At the rSCAN level, the niobium silicide NbSi (space group P63/mmc, No. 194) (remark: doubtful: it includes the strain energy of another functional's geometry) shows a ΔE (vs. Cmmm phase) of 7.51 meV/atom. At the DFT (LDA) level, the tantalum oxide Ta2O5 (space group Cmmm, No. 65) (started as P2/m) (remark: doubtful: it includes the strain energy of another functional's geometry) shows a ΔE (vs. Cmmm phase) of 0.01 meV/atom. At the mBEEF level, the Sr-Au-Bi compound Sr2Au2Bi (space group P4/mbm, No. 127) (remark: doubtful: it includes the strain energy of another functional's geometry) shows a ΔE (vs. Cmmm phase) of 60.23 meV/atom. According to DFT (LDA), AuZn5 (space group F-43m) (remark: doubtful: it includes the strain energy of another functional's geometry) has a ΔE (vs. Cmmm phase) of 67.91 meV/atom. According to PET-MAD-S 1.6 (machine-learned potential), CuPt-ordered InGaAs2 (space group R3m) has a ΔE (vs. Cmmm phase) of -618.0 meV/atom. According to PET-MAD-S 1.6 (machine-learned potential), AgSbTe2 (space group Amm2, No. 38) has a ΔE (vs. Cmmm phase) of 0.95 meV/atom. According to MEAM (force field), the Mg-Y compound Mg5Y (space group C2/m, No. 12) (remark: doubtful: it relaxed to a cell whose proportions differ from the given one's by over 8%) has a ΔE (vs. Cmmm phase) of 11.60 meV/atom. At the vdW-DF3-opt2 level, the Mo-Co-Al compound Mo2Co3Al (space group P4/mmm, No. 123) (remark: doubtful: it includes the strain energy of another functional's geometry) shows a ΔE (vs. Cmmm phase) of -81.90 meV/atom. At the hybrid DFT (HSE06) level, U3O8 (space group Cmcm) (remark: doubtful: it includes the strain energy of another functional's geometry) shows a ΔE (vs. Cmmm phase) of -15.52 meV/atom.